At the PBE level, In2GaP2As (Cm) shows a volume of 25.5 Å³ per atom.